Calculated properties

crystal, system, method, remark, result
F impurity at the (11-22) symmetric tilt boundary with [1-100] tilt axis in hexagonal close-packed Ru, "substituting for Ru 1.5 Å from the boundary plane, one solute atom per 0.95 nm²", r2SCAN, this method missed its lab check, impurity segregation energy with respect to the substitutional position in bulk Ru (negative = attractive) -0.21 eV
Co at the coincidence interface of Ru(0001) with N-terminated TiN(111), "one solute atom per 1.01 nm², matched at 16:13 surface cells, rotated by 13.9°, TiN strained by 0.3% and 0.3%", RPBE, "not checked against measurements; an idealized interface, with no sites tried inside the TiN", "E_seg at the most favorable segregation site, relative to a substitutional site in bulk Ru (negative if bound) -0.31 eV"
Zn at the coincidence interface between Ru(0001) and β-Si3N4(0001), "one solute atom per 1.58 nm², matched at 25:3 surface cells, rotated by 30°, Si3N4 strained by 2.6% and 2.6%", r2SCAN, "not checked against measurements; an idealized interface, with no sites tried inside the Si3N4", "E_seg at the most favorable segregation site, relative to a substitutional site in bulk Ru (negative if bound) -1.13 eV"
W segregated to the coincidence interface between Ru(0001) and N-terminated TaN(0001) in the WC structure, "one solute atom per 1.01 nm², matched at 16:13 surface cells, rotated by 13.9°, TaN strained by 2.2% and 2.2%", PBEsol, "not checked against measurements; an idealized interface, with no sites tried inside the TaN", "E_seg at the most favorable segregation site, relative to a substitutional site in bulk Ru (negative if bound) -0.79 eV"
Cu at the coincidence interface of Ru(0001) with bcc Ta(110), "one solute atom per 0.76 nm², matched at 6:5 surface cells, rotated by 19.5°, Ta strained by 0.2% and -1.8%", PBEsol, "not checked against measurements; an idealized interface, with no sites tried inside the Ta", "E_seg at the most favorable segregation site, relative to a substitutional site in bulk Ru (negative if bound) -0.54 eV"
Ru(0001)/double-layer graphene coincidence interface containing Mo, "substituting on the most open Ru site, one solute atom per 0.82 nm², matched at 13:16 surface cells, rotated by 13.9°, graphene strained by -1% and -1%", r2SCAN+rVV10, "not checked against measurements; an idealized interface, with no sites tried inside the graphene", impurity segregation energy with respect to the substitutional position in bulk Ru (negative = attractive) -0.11 eV